Simulation summary

GaAs(110) covered by RbSmSe2(10-11) / r²SCAN+rVV10 with HSE06 band edges (remark: 4f levels left out) / valence offset (film less substrate): -0.120 eV / conduction offset (film less substrate): 1.09 eV
PdSi contact to InAs(100) / r²SCAN with HSE06 band edges (remark: this method failed a lab check: a barrier's change between two contacts on one III–V crystal; this method failed a lab check: a barrier's change between two nitrides or other such compounds on Si or Ge) / electron barrier: -0.386 eV / hole barrier: 0.635 eV
NiGa contact to InAs(100) / r²SCAN / interface energy: 0.895 J/m²
I41/amd ZrSiO4(110) on I41/amd YPO4(110), fit 2 / r²SCAN+rVV10 with HSE06 band edges / valence offset (film less substrate): 0.0174 eV / conduction offset (film less substrate): -1.36 eV
P-62m Yb3Si5(10-10) on Fm-3m KBr(100) / r²SCAN+rVV10 (remark: this method failed a lab check: work of separation) / work of separation: 0.450 J/m²
P63/mmc MoS2(0001) on Pmc21 AlGaN2(100) [wurtzite (11-20)] / r²SCAN+rVV10 with HSE06 band edges / valence offset (film less substrate): 1.19 eV / conduction offset (film less substrate): -1.75 eV
P63/mmc Os(10-11) on Pmn21 AgCd2GaS4(010) / r²SCAN+rVV10 with HSE06 band edges (remark: this method failed a lab check: a barrier's change between two metals on one substrate) / electron barrier: 0.398 eV / hole barrier: 1.83 eV
In(101)/PbF2(111) interface, fit 3 / r²SCAN+rVV10 (remark: this method failed a lab check: work of separation) / work of separation: 0.407 J/m²
KF(100)/LiCoO2(10-14) interface / r²SCAN+rVV10 / work of separation: 0.530 J/m² / shortest distance across: 1.99 Å / interface dipole: -1.76 eV
Fm-3m Rb2PtCl6(111) on Fd-3m Ge(111) / r²SCAN+rVV10 / work of separation: 0.617 J/m² / shortest distance across: 2.25 Å / interface dipole: 0.213 eV
P63/mmc Ti(0001) on 4H SiC(0001)B, fit 4 / r²SCAN+rVV10 (remark: this method failed a lab check: work of separation) / work of separation: 6.48 J/m²
intermetallic NdPtAl2 [Cmcm] / r²SCAN (remark: 4f levels left out) / theoretical band gap: 0.00 eV
In0.9375Ga0.0625As/In0.25Al0.75As0.25Sb0.75 on InAs(001) / HSE06+SOC / electron barrier from the first layer into the second: 1.40 eV / hole barrier from the first layer into the second: -0.219 eV / theoretical first layer's gap: 0.277 eV / theoretical second layer's gap: 1.46 eV
titanium tantalum carbide Ti3Ta5C4 [R3m] / r²SCAN / density: 11.18 g/cm³ / energy above competing phases: 116 meV/atom / cohesive energy: 7.63 eV/atom / states at Fermi level: 0.63 per eV per atom
Fm-3m Al(100) on P63mc ZnO(10-10) / r²SCAN+rVV10 (remark: this method failed a lab check: work of separation) / work of separation: 1.88 J/m²
Ba3W2O9(01-12) covered by AlInAs2(100) [zincblende (110)] / r²SCAN+rVV10 with HSE06 band edges / valence offset (film less substrate): 3.54 eV / conduction offset (film less substrate): 0.0159 eV
Na contact to GaP(100) / r²SCAN with HSE06 band edges (remark: this method failed a lab check: a barrier's change between two contacts on one III–V crystal; this method failed a lab check: a barrier's change between two nitrides or other such compounds on Si or Ge) / electron barrier: 1.02 eV / hole barrier: 1.21 eV [measured: Na on GaP: Schottky barrier for holes = 1.1 eV ((110) face, laterally homogeneous, image-force corrected, I/V)]
LiNaSi4N6 [P31] / r²SCAN / density: 3.10 g/cm³ / energy above competing phases: 28 meV/atom / cohesive energy: 5.41 eV/atom
ScPt(110)/tetragonal GeO2(100) interface / r²SCAN+rVV10 (remark: this method failed a lab check: work of separation) / work of separation: 2.53 J/m²
interface of Si0.65625Ge0.3125Sn0.03125 with Ge0.125Si0.875 on a (001) Ge0.125Si0.875 substrate / HSE06+SOC / electron barrier from the first layer into the second: -0.0657 eV / hole barrier from the first layer into the second: 0.311 eV / theoretical first layer's gap: 0.825 eV / theoretical second layer's gap: 1.07 eV
La contact to SiGe(110) / r²SCAN with HSE06 band edges / electron barrier: 0.754 eV / hole barrier: 0.280 eV
Tb on GaP(110) / r²SCAN / interface energy: -2.93 J/m²
MgB2(0001)/Hf(0001) interface / r²SCAN+rVV10 / work of separation: 6.95 J/m² / shortest distance across: 2.41 Å / contact potential: 1.05 eV
TiRe(100)/Ba2OTe(001) interface / r²SCAN+rVV10 (remark: this method failed a lab check: work of separation) / work of separation: 1.43 J/m²